DFT results

orthorhombic Mg₂Hg (space group Pmma)
functional: r2SCAN
formation energy: -0.16 eV per atom
experiment: Mg2Hg (phase not stated): formation enthalpy = -79.9 kJ/mol (298 K, Knudsen effusion mass spectrometry)

cubic YMgIr₄ (space group F4̄3m)
functional: r2SCAN
formation energy: -0.59 eV per atom

rhombohedral PbPtF₆ (space group R3̄m)
functional: r²SCAN+rVV10
formation energy: -2.01 eV per atom

monoclinic TlBa₂TeO₆ (space group C2/m)
functional: r2SCAN
formation energy: -1.98 eV per atom